transition-state theory on optB88-vdW//r2SCAN+rVV10 run on amorphous HfO2 with 6.7 OH per nm², reaction O-H* + Y(MeCp)3 → O-Y(MeCp)2* + MeCpH (Y(MeCp)3 = tris(methylcyclopentadienyl)yttrium) at a full inhibitor layer of (dimethylamino)trimethylsilane (bound by SiMe3(NMe2) + H* → SiC3H9* + C2H7N; 2.5 per nm²), less one molecule per cell,, 1.19 nm² cell, gas at 10 Pa (remark: not checked against measurements; one patch of a glass that a learned potential made; with estimated vibrations) finished: log10 of the net rate per site in s⁻¹, ignoring competing reactions (150 °C) = -2.3, log10 of the net rate per site in s⁻¹, ignoring competing reactions (250 °C) = -1.9, log10 of the net rate per site in s⁻¹, ignoring competing reactions (350 °C) = -2.1
transition-state theory on r2SCAN+rVV10 run on bare (111) face of copper, reaction [C4H7O2]* + Hf(NMe2)4 → NMe2* + [C4H7O2]Hf(NMe2)3* (Hf(NMe2)4 = tetrakis(dimethylamido)hafnium) at a full inhibitor layer of butanoic acid (bound by nPrCOOH → C4H7O2* + ½ H2; 6.1 per nm²), 1.48 nm² cell, gas at 10 Pa (remark: not checked against measurements; a surface atom is drawn up, over an unknown barrier; from a constrained structure, not a true saddle; with estimated vibrations) finished: Arrhenius activation energy of the reaction from the adsorbed state (250 °C) = 3.75 eV, log10 of the prefactor of the reaction from the adsorbed state in s⁻¹ (250 °C) = 9.9, log10 of the rate constant of the reaction from the adsorbed state in s⁻¹ (250 °C) = -26.2, log10 of the reaction probability per collision (250 °C) = -40.6
rev-vdW-DF2//r2SCAN+rVV10 run on β-Si3N4(0001) terminated with 6.0 Cl/nm² and 6.0 NH/nm², reaction Cl* + MoF6 → F* + MoF5Cl, 1.50 nm² cell (remark: r2SCAN+rVV10 missed its lab check on barriers) finished: activation barrier (from the adsorbed state) = 1.75 eV, transition-state energy (relative to the separated reactants) = 1.56 eV
transition-state theory on optB88-vdW//r2SCAN+rVV10 run on (0001) face of ruthenium with atomic oxygen adsorbed in one of every four hcp hollows (2×2 periodicity), reaction Hf(OtBu)4 → C16H35HfO4* + H* (by C-H scission, on the surface's metal atoms; Hf(OtBu)4 = tetrakis(tert-butoxo)hafnium), 1.76 nm² cell, gas at 10 Pa (remark: r2SCAN+rVV10 missed its lab check on sticking probabilities; assumes that the H is carried off; includes a rearrangement of the surface; other bonds change too; with estimated vibrations) finished: log10 of the net rate per site in s⁻¹, ignoring competing reactions (150 °C) = 4.1, log10 of the net rate per site in s⁻¹, ignoring competing reactions (250 °C) = 4.0, log10 of the net rate per site in s⁻¹, ignoring competing reactions (350 °C) = 3.4, log10 of the net rate per site in s⁻¹, ignoring competing reactions (450 °C) = 2.1
rev-vdW-DF2//r2SCAN+rVV10 run on α-cristobalite SiO2(101) with 4.9 single silanols per nm², methoxo(methyl)bis(methylcyclopentadienyl)hafnium adsorbed, 1.63 nm² cell (remark: not checked against measurements) finished: molecular adsorption energy (negative if bound) = -1.00 eV
rev-vdW-DF2//r2SCAN+rVV10 run on clean TiN(100), MoCl5 adsorbed on a full inhibitor layer of diethyl sulfide (bound by Et2S → C2H5S* + C2H5*; 2.2 per nm²), less one molecule per cell,, 1.78 nm² cell (remark: not checked against measurements; its electronic state is in doubt) finished: molecular adsorption energy (negative if bound) = -4.74 eV
r2SCAN+rVV10 run on bare (110) face of tungsten, ZrCl4 adsorbed on a full inhibitor layer of aniline (bound by aniline → C6H6N* + ½ H2; 2.7 per nm²), less one molecule per cell,, 1.48 nm² cell finished: shortest distance from the molecule's Cl to the surface's W = 2.53 Å, shortest distance from the molecule's Zr to the surface's W = 2.80 Å, height of the precursor's Zr above the undisturbed layer's top heavy atom = 0.2 Å, net Bader charge of the adsorbed molecule = -0.85 e
transition-state theory on ωB97M-V//r2SCAN+rVV10 run on Al2O3 (amorphous, 7.2 surface F per nm²), reaction Ru(PhEt)(Et-chd) → Ru(PhEt)* + Et-chd (Ru(PhEt)(Et-chd) = (1-ethyl-1,4-cyclohexadiene)(ethylbenzene)ruthenium), 1.11 nm² cell, gas at 10 Pa (remark: r2SCAN+rVV10 missed its lab check on sticking probabilities; a higher saddle may lie on the way; a lower path may exist; crowded by its periodic images; one patch of a glass that a learned potential made; the saddle may be that of another motion; the slab has a lower form) finished: log10 of the net rate per site in s⁻¹, ignoring competing reactions (150 °C) = -10.3, log10 of the net rate per site in s⁻¹, ignoring competing reactions (250 °C) = -6.6, log10 of the net rate per site in s⁻¹, ignoring competing reactions (350 °C) = -5.4, log10 of the net rate per site in s⁻¹, ignoring competing reactions (450 °C) = -4.6
optB88-vdW//r2SCAN+rVV10 run on Mo(110) with a (2×1) array of threefold-coordinated O adatoms at a coverage of 0.5 ML, reaction [C6H5N]H* + Hf(NMe2)4 → [C6H5N]Hf(NMe2)3* + HNMe2 (Hf(NMe2)4 = tetrakis(dimethylamido)hafnium) at a full inhibitor layer of aniline (bound by aniline → C6H6N* + ½ H2; 3.9 per nm²), less one molecule per cell,, 1.82 nm² cell (remark: not checked against measurements) finished: reaction energy (from the separated reactants to the adsorbed products) = 0.62 eV, reaction energy (from the separated reactants to the separated products) = 0.93 eV